Calculated properties

BEEF-vdW gives Y3NiAl4 (Im-3m) (remark: doubtful: the cell and its end members may not have kept one structure) an energy of mixing from YAl and NiAl in the Pm-3m structure of 272.2 meV/atom.